Relaxed structures from a DFT study of V on Al's site at the threading edge (a-type) dislocation in AlN (P63mc)

They can include metastable forms and reference structures, such as a clean host or a free molecule. Learned potentials proposed many of the starting structures, and made any amorphous part.

The defect in the dipole's cell (Al339N340V, net moment 2 μB), relaxed in r2SCAN:
680
Lattice="26.4386 0 -0.0002 1.6211 26.9622 -0.0001 0 0 9.9566" pbc="T T T"
Al 20.939 19.045 0.001
Al 23.448 19.022 0.004
Al 20.381 21.891 0.013
Al 23.942 21.865 0.008
N 8.98 9.058 1.822
N 22.189 16.232 1.841
N 18.92 0.209 1.899
N 22.187 0.182 1.898
N 15.626 0.345 1.9
N 25.479 0.265 1.898
N 2.365 0.424 1.897
N 12.303 0.541 1.9
N 5.695 0.588 1.899
N 8.998 0.649 1.901
N 20.569 2.834 1.895
N 23.808 2.847 1.895
N 0.639 2.942 1.896
N 17.325 2.906 1.896
N 3.957 3.103 1.898
N 14.036 3.061 1.899
N 7.323 3.301 1.901
N 10.681 3.278 1.901
N 19.007 5.524 1.892
N 22.189 5.489 1.891
N 25.38 5.534 1.892
N 15.804 5.636 1.897
N 2.166 5.655 1.898
N 12.529 5.841 1.905
N 5.463 5.869 1.906
N 8.982 6.243 1.932
N 20.658 8.191 1.883
N 23.725 8.192 1.883
N 17.613 8.285 1.884
N 26.777 8.29 1.883
N 3.334 8.476 1.88
N 14.625 8.463 1.881
N 11.751 8.735 1.858
N 6.205 8.761 1.856
N 22.191 10.886 1.874
N 19.209 10.955 1.875
N 25.175 10.952 1.875
N 1.68 11.142 1.878
N 16.27 11.141 1.878
N 4.584 11.385 1.872
N 13.368 11.373 1.873
N 7.483 11.624 1.858
N 10.477 11.617 1.859
N 20.716 13.609 1.865
N 23.664 13.603 1.864
N 17.807 13.817 1.875
N 26.577 13.807 1.874
N 3.048 14.043 1.876
N 14.898 14.043 1.877
N 5.979 14.243 1.872
N 11.973 14.24 1.873
N 8.978 14.312 1.869
N 19.333 16.474 1.867
N 25.048 16.454 1.866
N 1.506 16.706 1.877
N 16.435 16.718 1.878
N 4.455 16.891 1.876
N 13.491 16.896 1.877
N 7.46 16.985 1.88
N 10.491 16.987 1.88
N 20.906 19.133 1.855
N 23.479 19.117 1.855
N 18.077 19.376 1.876
N 26.295 19.352 1.875
N 2.829 19.523 1.882
N 15.107 19.543 1.882
N 5.884 19.634 1.885
N 12.062 19.645 1.886
N 8.975 19.679 1.934
N 23.931 21.835 1.905
N 20.401 21.857 1.905
N 27.315 22.049 1.898
N 17.036 22.089 1.898
N 4.149 22.211 1.892
N 13.785 22.247 1.893
N 7.371 22.31 1.893
N 10.578 22.324 1.894
N 22.169 24.474 1.903
N 25.493 24.543 1.902
N 18.847 24.589 1.902
N 2.395 24.718 1.897
N 15.519 24.791 1.898
N 5.701 24.878 1.896
N 12.238 24.932 1.897
N 8.976 24.959 1.894
Al 22.187 20.661 2.373
Al 18.934 2.016 2.474
Al 22.189 1.987 2.474
Al 15.655 2.15 2.475
Al 25.458 2.065 2.475
Al 2.327 2.218 2.476
Al 12.33 2.349 2.476
Al 5.668 2.394 2.476
Al 8.999 2.467 2.476
Al 20.59 4.632 2.477
Al 23.792 4.644 2.477
Al 0.578 4.736 2.478
Al 17.382 4.704 2.477
Al 3.853 4.893 2.48
Al 14.131 4.856 2.48
Al 7.223 5.097 2.497
Al 10.79 5.071 2.503
Al 19.105 7.319 2.48
Al 22.191 7.284 2.479
Al 25.282 7.328 2.48
Al 1.908 7.447 2.483
Al 16.051 7.431 2.482
Al 4.901 7.635 2.484
Al 13.062 7.613 2.485
Al 7.717 7.939 2.493
Al 10.229 7.916 2.49
Al 20.681 9.981 2.478
Al 23.701 9.982 2.478
Al 17.685 10.08 2.479
Al 26.703 10.084 2.479
Al 3.214 10.275 2.478
Al 14.74 10.264 2.478
Al 6.113 10.535 2.474
Al 11.84 10.515 2.474
Al 8.978 10.758 2.473
Al 19.209 12.738 2.476
Al 22.189 12.662 2.475
Al 25.173 12.734 2.476
Al 1.663 12.938 2.476
Al 16.285 12.94 2.476
Al 4.573 13.172 2.476
Al 13.376 13.164 2.476
Al 7.494 13.375 2.478
Al 10.46 13.37 2.478
Al 20.702 15.371 2.472
Al 23.673 15.364 2.473
Al 17.813 15.61 2.474
Al 26.569 15.597 2.474
Al 3.036 15.836 2.476
Al 14.909 15.839 2.476
Al 5.98 16.018 2.478
Al 11.969 16.017 2.478
Al 8.976 16.083 2.477
Al 22.187 17.962 2.453
Al 24.956 18.235 2.467
Al 19.421 18.261 2.467
Al 1.397 18.499 2.476
Al 16.539 18.514 2.477
Al 4.386 18.676 2.476
Al 13.556 18.683 2.476
Al 7.439 18.769 2.482
Al 10.512 18.771 2.482
Al 18.63 21.114 2.451
Al 25.716 21.084 2.45
Al 2.568 21.295 2.468
Al 15.357 21.319 2.468
Al 5.788 21.418 2.471
Al 12.158 21.431 2.472
Al 8.977 21.469 2.479
Al 23.843 23.636 2.464
Al 20.489 23.657 2.464
Al 27.207 23.833 2.47
Al 17.136 23.879 2.47
Al 4.084 23.998 2.472
Al 13.846 24.039 2.473
Al 7.355 24.101 2.473
Al 10.599 24.117 2.474
Al 22.17 26.294 2.471
Al 18.872 26.4 2.472
Al 25.467 26.351 2.472
Al 2.355 26.511 2.474
Al 15.55 26.593 2.473
Al 5.68 26.673 2.474
Al 12.252 26.735 2.474
Al 8.977 26.76 2.473
N 7.687 7.844 4.344
N 10.261 7.829 4.344
N 8.977 10.728 4.33
N 20.69 15.341 4.347
N 23.683 15.334 4.347
N 22.186 17.902 4.311
N 19.417 18.225 4.347
N 24.961 18.198 4.345
N 18.933 2.035 4.386
N 22.19 2.007 4.385
N 25.46 2.089 4.385
N 2.329 2.247 4.386
N 15.651 2.173 4.388
N 5.671 2.421 4.391
N 12.323 2.375 4.392
N 8.998 2.49 4.392
N 20.591 4.644 4.38
N 17.385 4.717 4.383
N 23.792 4.658 4.38
N 0.575 4.753 4.382
N 3.848 4.914 4.387
N 14.135 4.874 4.388
N 7.234 5.127 4.394
N 10.769 5.106 4.394
N 19.11 7.316 4.372
N 22.191 7.285 4.372
N 25.278 7.328 4.372
N 1.894 7.439 4.37
N 16.065 7.42 4.371
N 4.869 7.609 4.364
N 13.092 7.586 4.365
N 20.678 9.971 4.366
N 23.704 9.972 4.366
N 17.679 10.064 4.367
N 26.709 10.069 4.366
N 14.734 10.242 4.367
N 3.219 10.254 4.366
N 6.117 10.506 4.355
N 11.835 10.486 4.356
N 22.189 12.646 4.359
N 19.195 12.717 4.361
N 25.185 12.714 4.361
N 1.678 12.916 4.365
N 16.27 12.917 4.366
N 13.362 13.142 4.364
N 4.587 13.151 4.363
N 7.501 13.356 4.354
N 10.451 13.35 4.354
N 17.801 15.586 4.362
N 26.581 15.574 4.361
N 3.046 15.818 4.367
N 14.899 15.819 4.367
N 5.988 16.005 4.364
N 11.961 16.003 4.364
N 8.976 16.072 4.361
N 1.391 18.484 4.369
N 16.545 18.498 4.37
N 4.384 18.67 4.372
N 13.558 18.675 4.372
N 7.439 18.768 4.384
N 10.511 18.769 4.384
N 22.182 20.718 4.421
N 18.641 21.121 4.395
N 25.701 21.092 4.395
N 2.558 21.307 4.387
N 15.367 21.327 4.386
N 5.782 21.431 4.38
N 12.164 21.441 4.38
N 8.977 21.478 4.393
N 20.487 23.684 4.391
N 23.842 23.661 4.39
N 17.134 23.903 4.388
N 27.207 23.86 4.387
N 4.085 24.023 4.385
N 7.356 24.121 4.383
N 10.599 24.134 4.383
N 13.845 24.059 4.385
N 22.169 26.315 4.39
N 18.868 26.424 4.389
N 25.469 26.376 4.388
N 2.358 26.542 4.386
N 15.544 26.62 4.389
N 5.684 26.702 4.387
N 8.979 26.783 4.387
N 12.249 26.757 4.388
Al 12.54 5.848 4.941
Al 5.448 5.878 4.939
Al 8.978 6.3 4.862
Al 8.979 8.999 4.942
Al 18.918 0.232 4.963
Al 22.189 0.206 4.963
Al 25.482 0.294 4.962
Al 15.62 0.371 4.962
Al 2.368 0.454 4.963
Al 5.697 0.614 4.961
Al 12.298 0.565 4.961
Al 8.997 0.67 4.96
Al 17.324 2.926 4.962
Al 20.569 2.853 4.963
Al 23.809 2.868 4.962
Al 0.64 2.967 4.962
Al 3.956 3.13 4.96
Al 14.035 3.084 4.959
Al 7.323 3.326 4.953
Al 10.679 3.306 4.953
Al 19.011 5.533 4.962
Al 22.189 5.5 4.962
Al 25.376 5.545 4.961
Al 15.814 5.644 4.957
Al 2.156 5.667 4.957
Al 20.659 8.189 4.965
Al 23.724 8.191 4.965
Al 17.616 8.277 4.966
Al 26.775 8.284 4.965
Al 14.631 8.446 4.965
Al 3.327 8.461 4.965
Al 6.209 8.725 4.956
Al 11.747 8.699 4.956
Al 19.202 10.941 4.967
Al 22.191 10.875 4.967
Al 25.182 10.939 4.967
Al 1.689 11.123 4.965
Al 16.26 11.121 4.965
Al 13.356 11.349 4.964
Al 4.596 11.362 4.964
Al 7.493 11.595 4.962
Al 10.465 11.588 4.962
Al 20.708 13.588 4.966
Al 23.671 13.583 4.966
Al 17.793 13.795 4.964
Al 26.59 13.786 4.965
Al 3.063 14.021 4.965
Al 14.884 14.02 4.965
Al 5.992 14.224 4.965
Al 11.96 14.22 4.965
Al 8.977 14.296 4.964
Al 22.189 16.202 4.961
Al 19.328 16.444 4.963
Al 25.052 16.424 4.963
Al 1.511 16.685 4.967
Al 16.429 16.696 4.967
Al 4.461 16.876 4.969
Al 13.484 16.88 4.969
Al 7.464 16.973 4.965
Al 10.487 16.974 4.965
Al 20.939 19.045 4.979
Al 23.449 19.022 4.982
Al 18.108 19.349 4.973
Al 26.263 19.326 4.974
Al 2.816 19.515 4.971
Al 15.12 19.531 4.971
Al 5.878 19.635 4.967
Al 12.068 19.645 4.966
Al 8.975 19.679 4.975
Al 20.38 21.891 4.991
Al 23.943 21.865 4.986
Al 17.039 22.107 4.969
Al 27.31 22.07 4.969
Al 4.145 22.229 4.967
Al 7.368 22.324 4.963
Al 10.583 22.336 4.963
Al 13.789 22.26 4.966
Al 22.168 24.497 4.965
Al 18.84 24.615 4.965
Al 25.497 24.57 4.965
Al 2.397 24.747 4.965
Al 15.516 24.814 4.964
Al 5.704 24.902 4.964
Al 8.978 24.978 4.964
Al 12.236 24.95 4.963
N 11.751 8.734 6.836
N 6.204 8.761 6.834
N 8.981 9.058 6.8
N 4.584 11.385 6.85
N 7.483 11.623 6.836
N 10.477 11.617 6.837
N 20.716 13.609 6.843
N 23.664 13.603 6.843
N 5.979 14.242 6.849
N 11.973 14.24 6.849
N 8.978 14.311 6.848
N 22.189 16.232 6.819
N 19.332 16.474 6.846
N 25.048 16.454 6.844
N 7.462 16.978 6.849
N 10.489 16.98 6.849
N 20.906 19.133 6.833
N 23.479 19.117 6.833
N 18.92 0.209 6.877
N 22.187 0.182 6.876
N 15.626 0.345 6.878
N 25.479 0.265 6.876
N 2.365 0.424 6.875
N 12.303 0.541 6.878
N 5.695 0.588 6.877
N 8.998 0.649 6.879
N 20.569 2.834 6.873
N 23.808 2.847 6.873
N 0.639 2.942 6.874
N 17.325 2.906 6.875
N 3.957 3.103 6.876
N 14.036 3.061 6.877
N 7.323 3.301 6.88
N 10.681 3.278 6.88
N 19.007 5.524 6.871
N 22.189 5.489 6.869
N 25.38 5.534 6.871
N 15.804 5.636 6.876
N 2.167 5.655 6.876
N 12.529 5.841 6.884
N 5.463 5.869 6.884
N 8.983 6.243 6.91
N 20.658 8.191 6.861
N 23.725 8.192 6.861
N 17.613 8.285 6.862
N 26.777 8.29 6.861
N 3.334 8.476 6.858
N 14.625 8.463 6.859
N 22.191 10.886 6.852
N 19.209 10.955 6.854
N 25.175 10.952 6.853
N 1.68 11.142 6.856
N 16.27 11.141 6.857
N 13.368 11.373 6.851
N 17.807 13.817 6.853
N 26.577 13.808 6.852
N 3.048 14.043 6.854
N 14.898 14.043 6.855
N 1.506 16.706 6.855
N 16.435 16.718 6.856
N 4.456 16.892 6.857
N 13.49 16.897 6.857
N 18.077 19.376 6.854
N 26.295 19.352 6.853
N 2.829 19.523 6.858
N 15.107 19.543 6.859
N 5.879 19.638 6.855
N 12.067 19.649 6.855
N 8.975 19.679 6.893
N 23.931 21.835 6.884
N 20.401 21.857 6.883
N 27.315 22.049 6.876
N 17.036 22.089 6.876
N 4.148 22.212 6.871
N 13.786 22.248 6.872
N 7.365 22.312 6.863
N 10.585 22.326 6.863
N 22.169 24.474 6.881
N 25.493 24.543 6.88
N 18.847 24.589 6.881
N 2.394 24.718 6.875
N 15.519 24.791 6.876
N 5.7 24.878 6.872
N 12.238 24.932 6.874
N 8.976 24.957 6.875
Al 22.187 17.962 7.432
Al 24.956 18.235 7.445
Al 19.421 18.261 7.445
Al 7.424 18.759 7.439
Al 10.526 18.761 7.439
Al 22.187 20.661 7.351
Al 18.63 21.114 7.429
Al 25.715 21.084 7.428
Al 2.568 21.295 7.445
Al 15.358 21.319 7.446
Al 5.786 21.419 7.449
Al 12.159 21.432 7.449
Al 8.977 21.488 7.436
Al 23.842 23.636 7.442
Al 20.489 23.657 7.442
Al 27.207 23.833 7.448
Al 17.136 23.879 7.448
Al 4.084 23.998 7.45
Al 22.17 26.294 7.449
Al 18.934 2.016 7.453
Al 22.189 1.987 7.453
Al 15.655 2.15 7.453
Al 25.458 2.065 7.454
Al 2.327 2.218 7.454
Al 12.33 2.349 7.454
Al 5.668 2.394 7.454
Al 8.999 2.466 7.454
Al 20.59 4.632 7.455
Al 23.792 4.644 7.455
Al 0.578 4.736 7.456
Al 17.382 4.704 7.456
Al 3.853 4.893 7.458
Al 14.131 4.856 7.458
Al 7.222 5.097 7.475
Al 10.79 5.071 7.481
Al 19.105 7.319 7.458
Al 22.191 7.284 7.457
Al 25.282 7.328 7.458
Al 1.908 7.447 7.461
Al 16.051 7.431 7.461
Al 4.901 7.635 7.463
Al 13.062 7.612 7.463
Al 7.717 7.939 7.471
Al 10.229 7.916 7.468
Al 20.681 9.981 7.457
Al 23.701 9.982 7.457
Al 17.685 10.08 7.458
Al 26.703 10.084 7.458
Al 3.214 10.275 7.456
Al 14.74 10.264 7.456
Al 6.113 10.535 7.453
Al 11.84 10.515 7.452
Al 8.978 10.758 7.45
Al 19.209 12.738 7.455
Al 22.189 12.662 7.453
Al 25.173 12.734 7.455
Al 1.663 12.938 7.454
Al 16.285 12.94 7.454
Al 4.574 13.172 7.453
Al 13.376 13.164 7.453
Al 7.494 13.375 7.455
Al 10.46 13.37 7.455
Al 20.702 15.371 7.451
Al 23.673 15.364 7.451
Al 17.813 15.61 7.453
Al 26.569 15.597 7.453
Al 3.036 15.836 7.455
Al 14.909 15.839 7.455
Al 5.981 16.016 7.456
Al 11.968 16.015 7.456
Al 8.976 16.082 7.455
Al 1.397 18.499 7.454
Al 16.539 18.515 7.454
Al 4.385 18.678 7.454
Al 13.558 18.685 7.455
Al 13.846 24.039 7.45
Al 7.352 24.101 7.451
Al 10.602 24.117 7.451
Al 18.872 26.4 7.45
Al 25.467 26.351 7.45
Al 2.355 26.511 7.452
Al 15.55 26.593 7.451
Al 5.679 26.673 7.451
Al 12.252 26.735 7.451
Al 8.977 26.76 7.452
N 25.277 7.328 9.35
N 1.893 7.439 9.348
N 16.065 7.42 9.349
N 4.869 7.609 9.342
N 13.093 7.586 9.343
N 7.687 7.844 9.322
N 10.261 7.828 9.322
N 20.679 9.97 9.344
N 23.703 9.972 9.344
N 17.679 10.063 9.345
N 26.708 10.069 9.345
N 14.735 10.241 9.345
N 3.219 10.253 9.344
N 6.116 10.505 9.333
N 11.836 10.485 9.335
N 8.977 10.726 9.308
N 22.189 12.646 9.337
N 19.196 12.717 9.339
N 25.185 12.714 9.339
N 1.677 12.916 9.344
N 16.271 12.916 9.344
N 4.585 13.148 9.341
N 13.364 13.138 9.342
N 10.452 13.348 9.332
N 7.501 13.353 9.332
N 20.691 15.341 9.326
N 23.683 15.334 9.325
N 17.802 15.586 9.34
N 26.58 15.573 9.339
N 3.043 15.817 9.345
N 14.902 15.818 9.345
N 5.981 15.992 9.342
N 11.968 15.99 9.342
N 8.976 16.07 9.343
N 22.186 17.902 9.289
N 19.419 18.225 9.325
N 24.96 18.198 9.323
N 1.386 18.483 9.347
N 16.55 18.497 9.348
N 7.366 18.721 9.325
N 10.584 18.723 9.325
N 8.978 21.575 9.332
N 18.933 2.035 9.364
N 22.19 2.007 9.363
N 25.46 2.09 9.363
N 2.328 2.249 9.364
N 15.651 2.174 9.366
N 5.671 2.422 9.369
N 12.324 2.377 9.37
N 8.998 2.491 9.37
N 20.591 4.644 9.359
N 17.385 4.717 9.361
N 23.792 4.658 9.358
N 0.574 4.753 9.36
N 3.848 4.914 9.365
N 14.135 4.875 9.366
N 7.234 5.127 9.373
N 10.769 5.106 9.372
N 19.11 7.316 9.35
N 22.191 7.285 9.35
N 4.369 18.67 9.35
N 13.574 18.675 9.351
N 22.182 20.718 9.399
N 18.642 21.121 9.373
N 25.7 21.092 9.373
N 2.556 21.308 9.365
N 15.369 21.328 9.365
N 5.783 21.431 9.362
N 12.163 21.441 9.361
N 20.487 23.684 9.369
N 23.842 23.662 9.369
N 17.135 23.903 9.366
N 27.206 23.86 9.365
N 4.083 24.024 9.363
N 7.346 24.137 9.361
N 10.609 24.149 9.361
N 13.847 24.06 9.364
N 22.169 26.315 9.368
N 18.868 26.425 9.367
N 25.469 26.376 9.366
N 2.358 26.542 9.365
N 15.545 26.62 9.367
N 5.681 26.706 9.365
N 8.979 26.787 9.365
N 12.252 26.762 9.366
Al 8.978 6.3 9.841
Al 18.918 0.232 9.941
Al 22.189 0.206 9.941
Al 25.482 0.294 9.941
Al 15.621 0.372 9.941
Al 2.366 0.457 9.941
Al 5.696 0.615 9.939
Al 12.3 0.567 9.94
Al 8.998 0.672 9.938
Al 17.325 2.926 9.94
Al 20.569 2.853 9.941
Al 23.809 2.869 9.941
Al 0.639 2.968 9.94
Al 3.956 3.13 9.938
Al 14.035 3.085 9.938
Al 7.323 3.327 9.932
Al 10.679 3.306 9.931
Al 19.011 5.533 9.94
Al 22.189 5.5 9.94
Al 25.376 5.546 9.939
Al 15.814 5.644 9.936
Al 2.156 5.667 9.935
Al 12.54 5.847 9.919
Al 5.448 5.878 9.918
Al 20.659 8.189 9.943
Al 23.724 8.191 9.943
Al 17.616 8.277 9.944
Al 26.774 8.284 9.943
Al 14.632 8.446 9.944
Al 3.327 8.461 9.943
Al 6.208 8.724 9.935
Al 11.747 8.699 9.935
Al 8.979 8.998 9.921
Al 19.202 10.941 9.945
Al 22.191 10.875 9.945
Al 25.182 10.939 9.945
Al 1.689 11.123 9.944
Al 16.261 11.121 9.944
Al 13.357 11.347 9.942
Al 4.595 11.36 9.942
Al 7.493 11.593 9.94
Al 10.465 11.586 9.94
Al 20.708 13.588 9.945
Al 23.671 13.583 9.945
Al 17.794 13.795 9.943
Al 26.59 13.786 9.943
Al 3.062 14.02 9.943
Al 14.885 14.019 9.943
Al 5.989 14.216 9.945
Al 11.962 14.213 9.945
Al 8.977 14.291 9.943
Al 22.189 16.202 9.94
Al 19.329 16.444 9.941
Al 25.052 16.424 9.942
Al 1.51 16.685 9.945
Al 16.431 16.696 9.945
Al 4.458 16.875 9.945
Al 13.487 16.879 9.945
Al 7.452 16.956 9.95
Al 10.498 16.957 9.95
V 8.975 19.685 9.886
Al 17.041 22.107 9.947
Al 27.309 22.07 9.948
Al 4.143 22.23 9.945
Al 7.36 22.345 9.947
Al 13.792 22.261 9.945
Al 10.591 22.357 9.947
Al 22.168 24.498 9.943
Al 18.841 24.615 9.943
Al 25.496 24.571 9.943
Al 2.395 24.748 9.944
Al 15.517 24.815 9.943
Al 5.698 24.909 9.944
Al 8.978 24.981 9.94
Al 12.241 24.958 9.943
Al 18.111 19.349 9.952
Al 26.26 19.326 9.952
Al 2.807 19.515 9.951
Al 15.129 19.532 9.951
Al 5.857 19.632 9.952
Al 12.088 19.641 9.951
